Simulation summary

formula	space group	method	result
C15H17NO3	P21	r²SCAN+rVV10	C–H nearest-neighbor distance 1.08 Å; C–N nearest-neighbor distance 1.27 Å; distance between nearest carbon atoms 1.39 Å; C–O nearest-neighbor distance 1.40 Å; O–N nearest-neighbor distance 1.43 Å
potassium hydride	Fm-3m	r2SCAN	K–H nearest-neighbor distance 2.83 Å
BaCdSiSe4	Ama2	r²SCAN+rVV10	Si–Se nearest-neighbor distance 2.25 Å; Cd–Se nearest-neighbor distance 2.57 Å; Ba–Se nearest-neighbor distance 3.31 Å
Eu3Lu2Sb3O14	R-3m	r2SCAN	Sb–O nearest-neighbor distance 1.95 Å; Lu–O nearest-neighbor distance 2.12 Å; Eu–O nearest-neighbor distance 2.35 Å
Nb3SCl7	P3m1	r²SCAN+rVV10	Nb–S nearest-neighbor distance 2.39 Å; Nb–Cl nearest-neighbor distance 2.41 Å
CsMnSn2Cl8	P-1	r²SCAN+U+rVV10	Mn–Cl nearest-neighbor distance 2.28 Å; Sn–Cl nearest-neighbor distance 2.56 Å; Cs–Cl nearest-neighbor distance 3.46 Å
Sr3Al2(SeO3)6	R-3c	r2SCAN	Se–O nearest-neighbor distance 1.66 Å; Al–O nearest-neighbor distance 1.91 Å; Sr–O nearest-neighbor distance 2.57 Å
Sc3Co7Ni2	R-3m	r2SCAN	distance between nearest cobalt atoms 2.38 Å; Co–Ni nearest-neighbor distance 2.42 Å; Sc–Co nearest-neighbor distance 2.76 Å; Sc–Ni nearest-neighbor distance 2.76 Å